Calculated properties

SCAN predicts that hexagonal LuNiPb (P6_3mc, #186) (under an applied pressure of 8 GPa) has a near-Fermi-level density of states (DOS, window half-width ≈ 0.2 eV) of 0.612 states/eV per atom.
r²SCAN gives rhombohedral Bi (uniaxial strain ε = +0.75% along [11-20]) a strain energy of 0.274 meV atom⁻¹ and a uniaxial tensile stress (negative in compression) of 0.334 GPa.
DD-r²SCANH gives monoclinic C8H8BrNO2 (P2_1, #4) (shear strain of +6.75% between the [100] and [010] directions) a calculated smallest direct gap of 5.082 eV.
r²SCAN predicts that tetragonal Mo4Cr (I4/m, #87) has a mean atomic volume of 15 Å^3/atom.